First-principles data

When the (100) surface of In2Ga2AlAs5 (space group Imm2) (8.2 Å film) is calculated with DFT (PBE), the VBM depth below vacuum is 4.78 eV.

When a neutral silicon vacancy (next to 2 Ge, 3 Si and 5 W) in Ge2Si4W3 (space group No. 42) (periodic cell with 27 atoms) is calculated with DFT (PBE), the avg. 1NN radial relaxation around the defect (+ outward, − inward) is -0.007 Å and the max. displacement of host atoms is 0.153 Å.

When a two-dimensional crystal of BiGeScTe4 (space group No. 160) (1-layer-thick film) is calculated with rev-vdW-DF2, the cleaving energy is 0.38 J/m2.

When the (100) surface of Ba2ZrS4 (space group I4/mmm) (7.4 Å film) is calculated with PET-MAD-S 1.6 (machine-learned potential), the surface formation energy is 0.58 J/m2.

When KNaTaNbO6 (space group F-43m) is calculated with MACE-MPA-0 (machine-learned potential), the formation energy per atom is -2.69 eV atom⁻¹.

We ran rev-vdW-DF2 on a two-dimensional crystal of plumbous bromide (space group No. 186) (1-layer-thick film) and found that its cleaving energy is 0.17 J/m2.

We ran DFT-LDA on a two-dimensional crystal of ordered SnSe0.5S1.5 (remark: doubtful: the cell and its end members may not have kept one structure) and found that its alloy formation energy referenced to the corresponding SnSe2 and SnS2 sheets is 4.690 meV atom⁻¹.

We ran DFT (PBE) on a (11-20)-oriented surface of AlAs3GaIn (space group No. 156) (t_film = 8.2 Å) (remark: doubtful: it includes the strain energy of another functional's geometry) and found that its surface formation energy is 0.53 J/m2.

We ran PET-MAD-S 1.6+D3(BJ) (machine-learned potential) on Sb3ScSe2Te4 (space group No. 6) and found that its bulk modulus B0 is 27 GPa.

When a neutral silicon vacancy (site 2 of 3) in GeSi3Ti3Zr (space group No. 6) (periodic cell with 32 atoms) is calculated with r2SCAN meta-GGA, the density of states within about 0.4 eV of the Fermi energy is 0.489 states/eV per atom.

We ran MACE-MPA-0 (machine-learned potential) on ClCs2I5Sn (space group No. 107) and found that its atomic volume is 46.6 A^3/atom.

We ran SevenNet-l3i5 (machine-learned potential) on Ge3Si2Sn (space group No. 31) and found that its G_VRH is 28.90 GPa, its isotropic Young's modulus in the Voigt–Reuss–Hill (VRH) scheme is 75.63 GPa, its ν_VRH is 0.308, its calculated Vickers hardness (empirical relation) is 4.365 GPa, its longitudinal wave speed cL in a polycrystal is 4.819 km s⁻¹ and its polycrystalline shear wave velocity is 2.537 km s⁻¹.

When a (001)-oriented surface of orthorhombic molybdenum hemicarbide (t_film = 10.4 Å) is calculated with DFT (PBEsol), the average nearest-neighbor distance is 2.070 Å, the distance between the top and bottom atomic planes of the slab is 8.938 Å and the smallest interatomic separation is 2.032 Å.

We ran r2SCAN meta-GGA on V substituting for Ta (site 1 of 5) in Ta5NbN6 (space group Pm) (1 in 10) and found that its density of states within about 0.4 eV of the Fermi energy is 0.129 states/eV per atom.

When Ge substituting for Al in B2 AlNi (space group Pm-3m) (1 in 16) is calculated with DFT (PBEsol), the density of states within about 0.4 eV of the Fermi energy is 0.435 states/eV per atom.

When GeMo2Si5W (space group No. 8) is calculated with DFT (PBE), the formation energy per atom is -0.36 eV atom⁻¹.